Simulation summary

- Zr5AgSb3 [P63/mcm]: r²SCAN single-axis rms displacement u_rms (Zr, 298 K) 0.074 Å, single-axis rms displacement u_rms (Ag, 298 K) 0.084 Å, single-axis rms displacement u_rms (Sb, 298 K) 0.073 Å